r2SCAN gives the Σ61 (954)[-111] symmetric tilt grain boundary in bcc Mo (remark: not checked against measurements) an ideal fracture energy referenced to plain, relaxed crystal surfaces of 4.90 J m-2 and a bulk cleavage energy on the grain boundary planes of 6.41 J m-2.
r2SCAN gives the (336̄5) twin boundary of TaN in its WC-type structure (remark: not checked against measurements; a lower structure may exist) an ideal fracture energy referenced to plain, relaxed crystal surfaces of 3.51 J m-2.